| Crystal | Space group | Theory | Remark | E_mix (ref. Sn2Ge2SSe3 and Sn2Ge2TeSe3, both R3m) [meV/atom] |
|---|---|---|---|---|
| Sn4Ge4TeSSe6 | Pm | WC | doubtful: it includes the strain energy of another functional's geometry | 10.89 |